Simulation summary

the disordered A1 (fcc) phase of Au0.75Pt0.25 was studied in DFT-r2SCAN, where its ⟨q_Bader(Au)⟩ equals 0.03 e and its ⟨q_Bader(Pt)⟩ equals -0.08 e.